PBEsol ΔSCF on r²SCAN+rVV10 geometries run on bare (001) surface of monoclinic HfO2, Ge atom (bonded to 4 H) of intact adsorbed GeH4, coverage 0.95 × 10¹⁴ cm⁻² (remark: not checked against measurements; the surface is metastable, as it has a lower form; a 3p hole stands in for the 3d one; at best metastable, as a reacted form is lower) finished: Ge 3d5/2 XPS peak shift in binding energy, referenced to Ge with 4 bonded H neighbours in GeH4 vapour = -0.27 eV